DFT results

| compound | space group | system | experiment | method | remark | result |
|---|---|---|---|---|---|---|
| Sn₃SSe₅ | - | Sb_Se (site 3 of 5) in a sheet, substituted fraction x = 1/15 | - | HSE06 | doubtful | net spin moment of the cell 1 μB |
| Cd2MnS3 | P3m1 | Se substituting for S (next to 3 Cd and 1 Mn), 1 in 12 | - | r2SCANh | not the ground state | calculated widest gap near the Fermi level 1.729 eV; calculated gap between filled and empty levels 1.729 eV; net spin moment of the cell 20 μB; largest spin moment on one atom 4.494 μB |
| Sr2TiReO6 | Fm-3m | Ca substituting for Sr, 1 in 8 | - | PBEsol | - | lattice constant a 7.839 Å; mean distance from the doped site to its 12 nearest neighbours 2.752 Å; change in volume per atom -0.410 % |
| tetragonal In₃AsSb₂(100) surface | I-4m2, #119 | 9.0 Å slab | - | r2SCAN | - | ionization energy 4.81 eV |
| trigonal AlIn₅N₆ | P3m1, #156 | - | - | RPBE | - | calculated gap between filled and empty levels 0.030 eV |
| hexagonal ordered Ge₁.₅Si₁.₅N₄ | P-6, #174 | neutral V_Ge, 28-atom supercell, elemental reference states | - | MACE-MPA-0 (machine-learned potential) | - | formation energy 9.25 eV |
| stishovite (SiO2) | P42/mnm | N substituting for O, 6.25% N | - | PBE | - | lattice constant a 4.259 Å; lattice constant c 2.715 Å; mean distance from the doped site to its 3 nearest neighbours 1.823 Å; change in volume per atom 0.794 % |
| LaFe4P12 | Im-3 | - | - | revPBE | doubtful | density of states within about 0.4 eV of the Fermi level 0.320 states/eV per atom |
| orthorhombic Ni₂Co₂Rh | Immm, #71 | - | - | PBE | - | net magnetic moment 1.09 μB/atom |
| alpha-Zr | P63/mmc | (0001) surface, 10.2 Å film | Zr (α (hcp), P63/mmc): mean surface energy = 1.9 J/m² | RPBE | - | surface energy 1.51 J/m2 |
| B20 RuGe(001) surface | P2₁3, #198 | 7.2 Å slab | - | LAK | - | work function 4.53 eV |
| NaZn2Ga2 | I4/mmm | - | - | PBEsol | doubtful: it includes the strain energy of another functional's geometry | formation energy 0.01 eV/atom |
| orthorhombic SnNiTi₂(100) surface | Ama2, #40 | 9.1 Å slab | - | PW91 | doubtful: it includes the strain energy of another functional's geometry | surface energy 1.33 J/m2 |
| pyrite-type palladium diselenide | - | - | - | rVV10 | - | density of states within about 0.4 eV of the Fermi level 0.580 states/eV per atom |
| monoclinic PtSnS₄ | P2/m, #10 | 2D sheet, thickness of 2 layers | - | LDA | - | electron affinity 5.14 eV |
| BaCaCu4O4 | I-4m2 | - | - | MACE-MPA-0+D3(BJ) (machine-learned potential) | - | highest zone-centre vibration of the computed cell 595.7 cm⁻¹ |
| hexagonal Al₂B₂N₂AsP | P-6m2, #187 | Se_P, substituted fraction x = 1/4 | - | optB88-vdW | doubtful: it includes the strain energy of another functional's geometry | substitution energy 1.60 eV |
| B20 manganese monosilicide(001) surface | - | 6.7 Å slab | - | PBEsol | - | density of states within about 0.2 eV of the Fermi level 0.599 states/eV per atom; spin polarisation near the Fermi level -36.36 %; largest spin moment on one atom 2.572 μB |
| monoclinic GaCs₂BSe₆ | P2₁, #4 | - | - | PBE | - | mean electron effective mass 0.85 m_e |
| orthorhombic V₃HfSi₄Ge₄ | C222, #21 | - | - | PBEsol | - | density 7.170 g/cm³; mean distance to the nearest neighbour 2.525 Å; lattice constant a 8.307 Å; lattice constant b 8.568 Å; lattice constant c 4.778 Å; mean distance from V to its 10 nearest neighbours 2.667 Å |
| orthorhombic ordered MoGe₀.₅Si₁.₅ | Amm2, #38 | - | - | PBEsol | - | lattice constant a 4.547 Å; lattice constant b 4.550 Å; lattice constant c 7.907 Å; density 7.081 g/cm³; mean distance to the nearest neighbour 2.597 Å; shortest distance between two atoms 2.577 Å |
| trigonal ordered Cd₀.₅Zn₀.₅S | P3m1, #156 | N_S (next to 3 Cd and 1 Zn), 25% N substitution | - | r2SCAN | doubtful: the moment doesn't fit the electron count, so bands are partly filled on this k-mesh | net spin moment of the cell 0.821 μB; largest spin moment on one atom 0.293 μB |
| trigonal ZnCuS₂ | P3m1, #156 | neutral Cu_Zn, biaxially strained by +2% in the (0001) plane, supercell of 36 atoms, pure-element chemical potentials | - | r2SCAN | - | formation energy 1.50 eV |
| WPI | P63mc | sheet, 3 layers | - | LDA | doubtful | work function 3.41 eV |